Simulation summary

We ran r2SCAN on Nb-for-Ir substitution in amorphous Ir45Ta55 (average over sites) (remark: not checked against measurements; a learned potential made the glass; some hops differ from the host atom's; only 1 site gave a value; sites were chosen for an easy hop of the host's atom) and found that its vacancy binding energy, Eb, with a neighbouring Ir vacancy (positive if attractive) is -0.10 eV.